a vacuum-separated Hf₀.₅Zr₀.₅O₂ (001) slab containing 6 cation layers and constructed from the monoclinic structure (space group P21/c) (Hf and Zr in alternate planes, 2×1 cell, bare, doped with 1 Ge for Hf per 53 Å² cell, dopants in the second cation layer at the face with the lower vacuum level before doping) was studied in LDA on r2SCAN+rVV10 geometries (remark: the same calculation in r2SCAN+rVV10 missed its lab check), where its segregation energy from the film's middle (negative if favorable) equals -0.070 eV per Ge.